{"compound": "AgBi2Se3Cl", "space_group": "P2_1/m, no. 11", "method": "r2SCAN+rVV10", "mean phonon frequency (Ag) [cm-1]": 64, "mean phonon frequency (Bi) [cm-1]": 74, "mean phonon frequency (Se) [cm-1]": 131, "mean phonon frequency (Cl) [cm-1]": 126}
{"compound": "Cu2MnGeS4", "space_group": "I-42m, no. 121", "system": "600 K", "method": "r²SCAN", "lattice thermal conductivity [W/(m K)]": 3.0, "isotopically pure lattice thermal conductivity [W/(m K)]": 3.0, "lattice thermal conductivity in 100 nm grains [W/(m K)]": 1.9, "lattice thermal diffusivity [mm²/s]": 1.4, "isochoric heat capacity [MJ/(m³ K)]": 2.12, "heat capacity weighted anharmonic linewidth percent of frequency": 6.1}
{"compound": "CaPdSeO6", "space_group": "P312, no. 149", "system": "300 K", "method": "r²SCAN", "median free path (heat carriers) [nm]": 43, "median speed (heat carriers) [km/s]": 3.4, "median lifetime (heat carriers) [ps]": 13}
{"compound": "Cs2Pd3S4", "space_group": "Fmmm, no. 69", "method": "r2SCAN+rVV10", "rms displacement at 298 K (S, a) [Å]": 0.122, "rms displacement at 298 K (S, b) [Å]": 0.114, "rms displacement at 298 K (S, c) [Å]": 0.130}